Computed values

crystal  case  theory  remark  kH/kD for the reverse reaction at 125 °C  kH/kD for the reverse reaction at 400 °C
O vacancy in the near-interface region of amorphous SiO2 on a single MoS2 layer  8.0 Å into the amorphous SiO2 from interface 1, total charge 0, reaction: Si-Si + a free H atom → Si• + H-Si, or a bridge of H  r²SCAN+rVV10 + harmonic transition-state theory  one path at one site in one model; may include a change elsewhere in the stack; only H's modes are counted; no tunnelling; not checked against measurements  4.0  2.2